DFT results

MnCo$_2$Al in Fm$\bar{3}$m, titanium incorporated on the manganese sublattice, 1 out of 8 by PBEsol+DMFT → largest lasting moment of a d shell in the paramagnet 3.222 μB, largest instantaneous moment of a d shell 3.448 μB
CoNi$_4$ in C2/m, (100) slab, 3.5 Å thick layer by PBEsol+DMFT → largest lasting moment of a d shell in the paramagnet 1.637 μB, largest instantaneous moment of a d shell 1.883 μB, mass enhancement of the quasiparticles 4.390
Co$_4$GaSe$_8$ in F$\bar{4}$3m, (001) slab, 10.0 Å thick layer by PBEsol+DMFT → largest lasting moment of a d shell in the paramagnet 0.182 μB, largest instantaneous moment of a d shell 1.400 μB, mass enhancement of the quasiparticles 1.238
Ti$_2$MnFePt$_2$Ga$_2$ in P$\bar{4}$m2, iridium incorporated on the platinum sublattice (site 2 of 2), 1 out of 8 by PBEsol+DMFT → largest lasting moment of a d shell in the paramagnet 3.050 μB, largest instantaneous moment of a d shell 3.306 μB
TiW$_2$CrN$_2$ in P4mm, (110) slab, 6.3 Å thick layer by PBEsol+DMFT → largest lasting moment of a d shell in the paramagnet 0.262 μB, largest instantaneous moment of a d shell 1.922 μB, mass enhancement of the quasiparticles 1.123
La2NiO4 in Cmce, Ba substituting for La, 12.5% Ba by PBEsol+DMFT → largest lasting moment of a d shell in the paramagnet 1.609 μB, largest instantaneous moment of a d shell 1.754 μB
Ta$_3$NiS$_6$ in P6$_3$22, neutral nickel-on-tantalum antisite (site 2 of 2), supercell of 40 atoms by PBEsol+DMFT → largest lasting moment of a d shell in the paramagnet 0.602 μB, largest instantaneous moment of a d shell 1.105 μB
Ti2Co3Al in P4/mmm, neutral Al-on-Ti antisite, 24-atom cell by PBEsol+DMFT → largest lasting moment of a d shell in the paramagnet 0.469 μB, largest instantaneous moment of a d shell 1.600 μB
Sr$_2$NiCuP$_2$ in P$\bar{6}$m2, (11$\bar{2}$0) slab, 7.9 Å thick layer by PBEsol+DMFT → largest lasting moment of a d shell in the paramagnet 0.317 μB, largest instantaneous moment of a d shell 0.984 μB, mass enhancement of the quasiparticles 1.581
Ti$_6$In$_2$N, (111)-oriented slab, approximately 10 Å thick, indexed in the unit cell of the ordered structure by PBEsol+DMFT → largest lasting moment of a d shell in the paramagnet 0.372 μB, largest instantaneous moment of a d shell 1.655 μB, mass enhancement of the quasiparticles 1.349
modified-fluorite RuO$_2$ by PBEsol+DMFT → largest lasting moment of a d shell in the paramagnet 0.529 μB, largest instantaneous moment of a d shell 1.676 μB
CuSbSe in P213 by PBEsol+DMFT → largest lasting moment of a d shell in the paramagnet 0.007 μB, largest instantaneous moment of a d shell 0.418 μB
C15 HfFe$_2$ in Fd$\bar{3}$m, tantalum incorporated on the hafnium sublattice, 12.5% Ta doping by PBEsol+DMFT → largest lasting moment of a d shell in the paramagnet 0.963 μB, largest instantaneous moment of a d shell 2.036 μB
VCl$_3$ in P$\bar{3}$1m by PBEsol+DMFT → largest lasting moment of a d shell in the paramagnet 2.018 μB, largest instantaneous moment of a d shell 2.246 μB
ScNi$_4$As$_2$ in P4$_2$/mnm by PBEsol+DMFT → largest lasting moment of a d shell in the paramagnet 0.077 μB, largest instantaneous moment of a d shell 0.994 μB, mass enhancement of the quasiparticles 1.376
Sc$_2$CoGa in P4/mmm by PBEsol+DMFT → largest lasting moment of a d shell in the paramagnet 0.478 μB, largest instantaneous moment of a d shell 1.517 μB
MnAu$_9$Ag$_2$ in P4/mmm, neutral manganese-on-gold antisite (site 3 of 4), supercell of 24 atoms by PBEsol+DMFT (remark: not the ground state) → largest lasting moment of a d shell in the paramagnet 3.943 μB, largest instantaneous moment of a d shell 4.021 μB
LiVF$_4$ in Cmmm, (010) slab, 10.0 Å thick layer by PBEsol+DMFT → largest lasting moment of a d shell in the paramagnet 1.968 μB, largest instantaneous moment of a d shell 2.085 μB
ScMn$_3$Ni$_6$Cu$_6$ in R3 by PBEsol+DMFT → largest lasting moment of a d shell in the paramagnet 3.663 μB, largest instantaneous moment of a d shell 3.791 μB
CsCl-type MnRh, gold incorporated on the rhodium sublattice, 1 out of 16 by PBEsol+DMFT → largest lasting moment of a d shell in the paramagnet 3.779 μB, largest instantaneous moment of a d shell 3.910 μB
MgMnAu$_2$ in P4/mmm by PBEsol+DMFT → largest lasting moment of a d shell in the paramagnet 3.766 μB, largest instantaneous moment of a d shell 3.855 μB
RuI$_3$ in P$\bar{3}$1m, neutral ruthenium monovacancy, supercell of 24 atoms by PBEsol+DMFT → largest lasting moment of a d shell in the paramagnet 0.683 μB, largest instantaneous moment of a d shell 1.554 μB
β-MgMoO4 in C2/m, Si substituting for Mg (site 2 of 2), 1 in 4 by PBEsol+DMFT → largest lasting moment of a d shell in the paramagnet 0.786 μB, largest instantaneous moment of a d shell 1.642 μB
Mg$_2$Ni$_4$C in I4$_1$/amd, (001) slab, 5.6 Å thick layer by PBEsol+DMFT → largest lasting moment of a d shell in the paramagnet 0.107 μB, largest instantaneous moment of a d shell 0.996 μB, mass enhancement of the quasiparticles 1.283